At the HSE06 ΔSCF on r²SCAN+rVV10 geometries level, a surface Al atom (bonded to 3 O, and to O of the adsorbate; 0.4 Å above the adsorbate-free surface's top heavy atom) beside intact adsorbed AlMe2(OiPr) on pristine (0001) facet of α-phase Al$_{2}$O$_{3}$ (coverage 0.73 per nm²) (remark: its lab check passed, but had no case like this; at best metastable, as a reacted form is lower) shows an E$_{B}$(Al 2p3/2) − E$_{B}$(substrate Al 2p3/2) of 0.25 eV.